Simulation summary

DFT (PBE) run on HfCr2Pd9 [I4/mmm] finished: maximum local spin moment = 3.120 μB
DFT (r2SCAN) run on Cr2MoO6 [Aea2] finished: maximum local spin moment = 2.890 μB
PBE+U run on BaMnGa4O8 [Imm2] finished: maximum local spin moment = 4.660 μB
DFT (PBEsol) run on AgCrSeTe [R3m], (0001) biaxial strain, ε = +1.5% finished: maximum local spin moment = 2.976 μB, total energy per atom referenced to zero strain = 2.671 meV per atom, average of the two in-plane principal stresses (tension taken as positive) = 1.304 GPa